Task: estimate the r²SCAN result for a complex of Zr at the Hf position and the O vacancy in monoclinic hafnium dioxide (oxygen site having 4 hafnium neighbours, mean distance 2.20 Å, excess of spin-up over spin-down worth 1 μB at charge +1 and 0 μB at charge 0, charge +1 relaxed to a metastable form) (remark: this method missed its lab check).
Answer: ε(+1/0) − E_v 2.91 eV and E_c − ε(+1/0) 1.68 eV